With HSE06 on r2SCAN geometries, we obtain for an In atom (bonded to 6 O; 3.50 Å from the defect) at an O vacancy holding two H (charge +2; as one H on metal and a hydroxyl; the missing O was bonded to 1 In and 2 Zn; nearest metals Zn at 1.7 Å, In at 2.1 Å, Zn at 2.5 Å, In at 3.4 Å and In at 3.5 Å) in amorphous In-Zn oxide (In:Zn = 2:1) (remark: such values missed their lab check, which had only other elements; a learned potential made the glass) a quadrupole coupling constant C_Q of ¹¹⁵In of -144 MHz.
With r²SCAN, we obtain for an In atom (bonded to 5 O; to 6 O without the defect; 2.64 Å from the defect) at an O vacancy (charge 0; the missing O was bonded to 2 In and 1 Ga; nearest metals Ga at 1.6 Å, In at 1.9 Å, In at 2.6 Å, Ga at 3.1 Å and In at 3.6 Å) in amorphous In-Ga-O with In:Ga = 2:1 (remark: such values missed their lab check, which had only other elements; a learned potential made the glass) a quadrupole coupling constant C_Q of ¹¹⁵In of 242 MHz and an EFG asymmetry parameter η of 0.27.
Calculations on an In atom (bonded to 7 O at 2.10 to 2.38 Å) in amorphous In2O3 (a-In2O3) (pristine, quenched model 6) with HSE06 on r2SCAN geometries (remark: such values missed their lab check, which had only other elements; a learned potential made the glass) yield a quadrupole coupling constant C_Q of ¹¹⁵In of 164 MHz.
With LAK on r2SCAN geometries, we obtain for an In atom (bonded to 6 O; 3.87 Å from the defect) at an O vacancy (charge +2; the missing O was bonded to 3 In and 1 Ga; nearest metals Ga at 2.3 Å, In at 2.3 Å, In at 2.4 Å, In at 2.7 Å and Ga at 2.9 Å) in amorphous In-Ga-O with In:Ga = 1:2 (remark: such values missed their lab check, which had only other elements; a learned potential made the glass) a quadrupole coupling constant C_Q of ¹¹⁵In of -210 MHz.